{"formula": "N4NbO4Ta3", "sg": "C2", "xc": "PBE0", "calculated VBM–CBM gap [eV]": 3.14}
{"formula": "β-BiFeO3", "case": "(001) surface, d_slab = 8.1 Å", "xc": "HSE06", "remark": "not the ground state; doubtful", "calculated VBM–CBM gap [eV]": 1.38}
{"formula": "Ga3Hf3Zn", "sg": "C2/m", "xc": "HISS", "calculated VBM–CBM gap [eV]": 0.00}
{"formula": "Cl6LiTiTl2", "case": "slab cut parallel to the (10-10) plane, roughly 12 angstroms thick, using the ordered phase's crystallographic axes, outermost chlorine atoms replaced by bromine", "xc": "HSE06", "remark": "doubtful", "calculated VBM–CBM gap [eV]": 2.50}
{"formula": "AuCa2Mg", "sg": "P4/mmm", "case": "(110) surface, d_slab = 5.1 Å", "xc": "PBEsol", "calculated VBM–CBM gap [eV]": 0.00}
{"formula": "ordered Na2.5Li0.5As", "sg": "C2/m", "xc": "r2SCAN", "calculated VBM–CBM gap [eV]": 0.53}
{"formula": "As2BiY3", "sg": "P-3m1", "xc": "HSE06", "calculated VBM–CBM gap [eV]": 0.00}
{"formula": "Al3Cu3Pt4", "sg": "P3m1", "case": "(11-20) surface, d_slab = 8.3 Å", "xc": "HSEsol", "calculated VBM–CBM gap [eV]": 0.00}
{"formula": "HNbPo2", "sg": "R3m", "case": "nanosheet, 3L", "xc": "HISS", "calculated VBM–CBM gap [eV]": 1.35}
{"formula": "B2 AgLa", "xc": "HSE06", "calculated VBM–CBM gap [eV]": 0.00, "observed": "band gap = 0 eV (a metal, no gap)"}
{"formula": "C2Ce", "case": "slab cut parallel to the (110) plane, thickness: approx. 10 Å", "xc": "HSE06", "calculated VBM–CBM gap [eV]": 0.00}
{"formula": "Al3LaS6", "sg": "R3", "xc": "r2SCAN", "calculated VBM–CBM gap [eV]": 2.45}